First-principles data

Ho8Nd4Mn5Bi in Immm, No. 71 by DFT (PBE) -> ΔEf -0.02 eV per atom
Cr3PtB2C in Cmcm, No. 63 by DFT (PBE) -> ΔEf -0.10 eV per atom
SrPt2As2 in P4/nmm, No. 129 by SCAN (remark: doubtful: it includes the strain energy of another functional's geometry) -> ΔEf -0.92 eV per atom
LiAg7 in Fm-3m, No. 225 by PET-OMAD-S (machine-learned potential) -> ΔEf -0.06 eV per atom